Compound  Symmetry  Method  Remark  Alloy formation enthalpy from the Pnma parent compounds Ca2Ni and Ca2Cu [meV per atom]
Ca4CuNi  Pmn21  BEEF-vdW  doubtful: it includes the strain energy of another functional's geometry  -2.575